## TiPtNiAl$_3$(010) surface [Amm2, orthorhombic], 3.9 Å film
r2SCAN results
remark: doubtful: it includes the strain energy of another functional's geometry
surface energy γ: 1.8 J/m²

## MgPtO2 [R-3m]
PBE results
DOS near E$_F$ (about ±0.2 eV): 0.914 states/eV per atom
mean carrier speed at the Fermi energy: 2.632 10⁵ m/s

## rock-salt HoBi(001) surface, 6.3 Å film
PET-OMat-S (machine-learned potential) results
surface energy γ: 0.5 J/m²

## InGa2As3 [Imm2], (010) surface, 6.2 Å film
PBE results
EA: 4.7 eV

## lacunar spinel V$_4$GaS$_8$(001) surface [F$\bar{4}$3m, cubic], 4.9 Å film
r2SCAN results
remark: doubtful
EA: 5.1 eV

## RuRh [C2/m], (001) surface, 16.5 Å film
PBEsol results
electron work function: 5.1 eV

## TiMoSi$_2$(010) surface [P$\bar{6}$m2, hexagonal], 8.8 Å film
PBEsol results
calculated band-gap energy: 0.0 eV

## WS2 [P63/mmc], sheet, 2 layers
PBE+D3(BJ) results
electron effective mass m*: 0.60 mₑ

## SiC$_3$ [P$\bar{4}$m2, tetragonal]
PET-MAD-S 1.6 (machine-learned potential) results
cell volume per atom: 8 A^3/atom

## LuScPCl [R3m, rhombohedral]
PBEsol results
E$_{form}$: -1.5 eV/atom

## ordered W$_{0.5}$Mo$_{0.5}$O$_2$ [Cm, monoclinic]
PBE+D3(BJ) results
calculated direct band gap: 1.386 eV

## LaCo$_4$Zn [P$\bar{6}$m2, hexagonal]
PBE results
DOS near E$_F$ (about ±0.4 eV): 1.161 states/eV per atom
spin polarisation in the vicinity of the Fermi level: -59.79 %
maximum local spin moment: 1.350 μB

## ordered In$_{0.5}$Ga$_{0.5}$Se [P6$_3$mc, hexagonal], under -1.5% of biaxial strain in the (0001) plane
PBE+D3(BJ) results
calculated widest gap in the density of states around E$_F$: 0.785 eV
calculated energy gap between occupied and unoccupied states: 0.785 eV

## AlAs [I-4m2], Se substituting for As, under -1% of biaxial strain in the (001) plane, 1 in 27
TPSS results
remark: doubtful: it includes the strain energy of another functional's geometry
substitutional energy: 0.3 eV

## ordered Mg$_2$Si$_{0.25}$Ge$_{0.75}$ [Pm$\bar{3}$m, cubic]
PBE results
S-wave velocity of the polycrystalline material: 3.960 km s⁻¹
Debye temperature from elastic constants: 464.2 K

## ordered Si$_{0.5}$Ge$_{2.5}$N$_4$ [I$\bar{4}$, tetragonal], neutral Ge monovacancy (V$_{Ge}$) (site 2 of 2), 28-atom cell
PBE results
total magnetic moment per cell: 4.001 μB
maximum local spin moment: 0.489 μB

## BaSeS(010) surface [Cc, monoclinic], 9.6 Å film
PBE+D3 results
remark: doubtful: it includes the strain energy of another functional's geometry
surface energy γ: 0.6 J/m²

## Ni2GeSi [Pmc21], (010) surface, 5.6 Å film
PBEsol results
DOS near E$_F$ (about ±0.2 eV): 0.638 states/eV per atom

## Rh(111) surface, 6.5 Å film
PBE results
D(E$_F$): 1.630 states/eV per atom

## β-GaAlO$_3$(100) surface, 11.5 Å film
LDA results
EA: 3.8 eV

## GaSb(110) surface, 10.8 Å film
HSE06 results
E$_{vac}$ − E$_{VBM}$: 4.9 eV
lab value: ionisation energy = 4.79 eV (single crystal, (110) face, 1x1 surface)

## Si(110) surface [C2/m, monoclinic], 6.5 Å film, hydrogen-capped
HSE06@PBE results
E$_{vac}$ − E$_{VBM}$: 5.6 eV

## CrSi$_2$(110) surface [I4/mmm, tetragonal], 8.7 Å film
PBEsol results
remark: doubtful
DOS near E$_F$ (about ±0.2 eV): 0.725 states/eV per atom

## ordered AlAs$_{0.5}$Sb$_{0.5}$ [R3m, rhombohedral], neutral Al monovacancy (V$_{Al}$) (next to 1 As and 3 Sb), 28-atom cell, from the pure elements
revPBE+D3(BJ) results
remark: doubtful: it includes the strain energy of another functional's geometry
formation energy: 2.2 eV

## vacancy-ordered double perovskite Cs$_2$PtBr$_6$ [Fm$\bar{3}$m, cubic]
r2SCAN results
cell length a: 10.80 Å
mass density: 4.960 g/cm3
nearest-neighbor distance averaged over all atoms: 2.790 Å
shortest interatomic distance d$_{min}$: 2.495 Å
lab value: a = 10.63 Å (K2PtCl6 type, cubic, X-ray powder diffraction)

## BeGePAs(11$\bar{2}$0) surface [R3m, rhombohedral], 3.8 Å film
PBE results
surface energy γ: 0.6 J/m²

## LiBiCl4 [C2/m], sheet, 2 layers
LDA (VWN) results
calculated band-gap energy: 2.7 eV

## Li$_3$Ga$_2$(11$\bar{2}$0) surface [R$\bar{3}$m, rhombohedral], 8.7 Å film
PBEsol results
electron work function: 3.8 eV

## Nb$_2$TiMoS$_8$ [Pm, monoclinic]
TPSS results
DOS near E$_F$ (about ±0.4 eV): 0.566 states/eV per atom

## L12 LaSn3 [Pm-3m]
PBEsol results
remark: doubtful: the average over energy may be far from the value at the Fermi level itself, and can even change the other way
DOS near E$_F$ (about ±0.4 eV): 0.588 states/eV per atom

## TiSnS3Se [P3m1], neutral Se-on-S antisite (site 1 of 6), 36-atom cell, from the pure elements
LDA results
remark: doubtful: it includes the strain energy of another functional's geometry
formation energy: 0.4 eV

## ordered In$_{0.6}$Ga$_{0.4}$P [I$\bar{4}$m2, tetragonal]
HSE06 results
calculated band-gap energy: 1.5 eV